formula	symmetry	system	method	remark	result
CoIr₃Sb₄Te₄	R3	+2.4% biaxial (0001) strain at constant perpendicular cell length	SCAN+rVV10	-	strain energy 22.46 meV atom⁻¹; mean in-plane stress σ∥ (positive = tensile) 6.684 GPa
magnesium boron nitride	P4/mmm	+1% (001) biaxial strain	MACE-MPA-0 (machine-learned potential)	-	strain energy 1.325 meV atom⁻¹; mean in-plane stress σ∥ (positive = tensile) 1.927 GPa
InNiF₆	R3̄	+3% strain along the [0001] axis, no transverse cell relaxation	PET-OMat-S (machine-learned potential)	-	strain energy 3.357 meV atom⁻¹; uniaxial stress σ (positive in tension) 2.646 GPa
InGa₃As₄	Pmm2	-0.5% (010) biaxial strain	GFN1-xTB (tight binding)	-	strain energy 0.395 meV atom⁻¹; mean in-plane stress σ∥ (positive = tensile) -0.508 GPa
Cd2Zr3O8	C2/m	-2.4% uniaxial strain along [001], other dimensions held	GGA-PBEsol	-	strain energy 6.397 meV atom⁻¹; uniaxial stress σ (positive in tension) -6.142 GPa
ZnMoN2	P63/mmc	+1.5% biaxial strain in the (10-10) plane, other dimensions held	LDA	-	strain energy 8.714 meV atom⁻¹; mean in-plane stress σ∥ (positive = tensile) 9.341 GPa
Sr₆ZrO₈	Fm3̄m	uniaxial strain ε = +1.5% along [111]	GGA-PBEsol	-	strain energy 1.682 meV atom⁻¹; uniaxial stress σ (positive in tension) 2.127 GPa
PbCd₂SeTe₂	Cm	+1.5% strain along the [010] axis, no transverse cell relaxation	LDA	-	strain energy 1.175 meV atom⁻¹; uniaxial stress σ (positive in tension) 0.828 GPa
aluminum nitride	F4̄3m	uniaxial strain ε = +0.75% along [111]	PET-OMat-S (machine-learned potential)	-	strain energy 0.723 meV atom⁻¹; uniaxial stress σ (positive in tension) 2.968 GPa
Li₂Ba₂ZrS₅	C2/m	+1% biaxial (001) strain at constant perpendicular cell length	PET-MAD-S 1.6 (machine-learned potential)	-	strain energy 1.709 meV atom⁻¹; mean in-plane stress σ∥ (positive = tensile) 1.155 GPa
Ga4Al3P3Sb4	R3m	+4.5% shear strain between [0001] and [1-100]	GGA-PBEsol	-	strain energy 5.031 meV atom⁻¹; σ_shear 1.449 GPa
27R-silicon carbide	-	uniaxial strain ε = -2% along [0001]	r²SCAN	-	strain energy 7.498 meV atom⁻¹; uniaxial stress σ (positive in tension) -11.73 GPa
SnGeSi₆	Pm	+2.25% shear deformation between [100] and [001]	GFN1-xTB (tight binding)	-	strain energy 1.059 meV atom⁻¹; σ_shear 0.652 GPa
CdAl₄As₄S	R3m	+0.75% (0001) biaxial strain	PET-MAD-S 1.6 (machine-learned potential)	-	strain energy 1.149 meV atom⁻¹; mean in-plane stress σ∥ (positive = tensile) 1.043 GPa
Cu2ZnSiSSe3	Cm	-0.8% biaxial strain in the (001) plane	r2SCAN+D3(BJ)	-	strain energy 0.753 meV atom⁻¹; mean in-plane stress σ∥ (positive = tensile) -0.757 GPa
Ba₃CaSe₄	P4/mmm	uniaxial strain ε = -1.5% along [110]	PET-OMat-S (machine-learned potential)	-	strain energy 2.073 meV atom⁻¹; uniaxial stress σ (positive in tension) -1.300 GPa
Al	Fm-3m	-2.4% uniaxial strain along [111]	PBEsol+D3	doubtful: the k-mesh, or the interpolation on it, may be too coarse	strain energy 4.165 meV atom⁻¹; uniaxial stress σ (positive in tension) -3.843 GPa
NaCaLaF6	P3	-3% biaxial strain in the (0001) plane	vdW-DF3-opt1	-	strain energy 9.973 meV atom⁻¹; mean in-plane stress σ∥ (positive = tensile) -4.106 GPa
rock-salt SrO	Fm-3m	+2.4% shear strain between [001] and [110]	PET-OMAD-S (machine-learned potential)	-	strain energy 1.579 meV atom⁻¹; σ_shear 1.250 GPa
In₃GaAs₄	P4̄m2	+1.5% (110) biaxial strain	BEEF-vdW	-	strain energy 2.567 meV atom⁻¹; mean in-plane stress σ∥ (positive = tensile) 0.995 GPa
CsK₃AuCl₃	Pm3̄m	+1.5% (111) biaxial strain	LDA	-	strain energy 0.784 meV atom⁻¹; mean in-plane stress σ∥ (positive = tensile) 0.280 GPa
vanadium ditelluride	P3̄m1	+3.6% shear deformation between [11̄00] and [0001]	LDA	doubtful	strain energy 1.959 meV atom⁻¹; σ_shear 0.789 GPa
La₆MnZnN₂	I4/mmm	-2.4% (110) biaxial strain	HSE	doubtful	strain energy 8.557 meV atom⁻¹; mean in-plane stress σ∥ (positive = tensile) -2.269 GPa
Pd₂In₃	P3̄m1	uniaxial strain ε = +2.4% along [0001]	HSE	doubtful	strain energy 4.506 meV atom⁻¹
Mg₃ZnO₄	P4/nmm	-0.75% (001) biaxial strain	PET-OMAD-S (machine-learned potential)	-	strain energy 1.050 meV atom⁻¹; mean in-plane stress σ∥ (positive = tensile) -2.417 GPa
AlBN₂	R3m	+1% (0001) biaxial strain	r²SCAN	-	strain energy 2.780 meV atom⁻¹; mean in-plane stress σ∥ (positive = tensile) 5.782 GPa
tetragonal silicon disulfide	-	uniaxial strain ε = +2.25% along [110]	AM05	-	strain energy 0.891 meV atom⁻¹; uniaxial stress σ (positive in tension) 0.573 GPa
Ag2AsS3	Imm2	-4.5% biaxial strain in the (100) plane, other dimensions held	PET-OMat-S (machine-learned potential)	-	strain energy 28.85 meV atom⁻¹; mean in-plane stress σ∥ (positive = tensile) -4.876 GPa
SrB2PtO6	R-3	+1% biaxial strain in the (11-20) plane	GGA-PBEsol	-	strain energy 1.365 meV atom⁻¹; mean in-plane stress σ∥ (positive = tensile) 1.905 GPa
Zn₅Se₄Te	I4̄m2	-1% (100) biaxial strain	r²SCAN	-	strain energy 1.757 meV atom⁻¹; mean in-plane stress σ∥ (positive = tensile) -1.190 GPa
CsK₂ScP₂O₈	P3̄m1	uniaxial strain ε = +1.2% along [112̄0]	r²SCAN	-	strain energy 0.880 meV atom⁻¹; uniaxial stress σ (positive in tension) 1.601 GPa
SrMg₂H₆	P3̄1m	-1.5% (112̄0) biaxial strain	GGA-PBEsol	-	strain energy 1.272 meV atom⁻¹; mean in-plane stress σ∥ (positive = tensile) -0.975 GPa